Calculations on an O atom (bonded to 2 In and 1 Zn; 3.14 Å from the defect) at an O vacancy holding one H (charge +1; as H on metal; the missing O was bonded to 2 Ga and 1 Zn; nearest metals Zn at 2.0 Å, Ga at 2.5 Å, Ga at 3.3 Å, In at 3.6 Å and In at 3.7 Å) in InGaZnO₄ (amorphous, low density, 4.75 g/cm³) with HSE06 on r2SCAN geometries (remark: such values missed their lab check; a learned potential made the glass; includes a lasting rearrangement of the glass) yield a ¹⁷O QCC (C_Q) of 6.31 MHz.